First-principles data

With WC, we obtain for tetragonal GaIn5Co8Ru2 (I4/mmm) a computed electronic band gap of 0.00 eV.
With TM, we obtain for rhombohedral NbZr2Hf2N5 (R-3m) (keeping the Hf2Ti2NbN5 lattice) a computed electronic band gap of 0.00 eV.
Calculations on dry ice (CO2) (under 1.5 GPa pressure) with HSEsol yield a computed electronic band gap of 8.63 eV.
Calculations on triclinic Sb4As2SeS2 (P1) (Cm-ordered) with HSEsol yield a computed electronic band gap of 0.00 eV.